{"formula": "InGaZnO₄ (amorphous)", "case": "O atom (bonded to 2 Ga and 1 Zn; to 1 In, 2 Ga and 1 Zn without the defect; 3.22 Å from the defect) at interstitial H (charge +1; as a hydroxyl; nearest metals In at 2.6 Å, In at 2.7 Å, Ga at 3.0 Å, Ga at 3.0 Å and Zn at 3.4 Å)", "xc": "r2SCAN meta-GGA", "remark": "such values missed their lab check; a learned potential made the glass", "quadrupole coupling C_Q of ¹⁷O [MHz]": 3.75, "field-gradient asymmetry η": 0.58}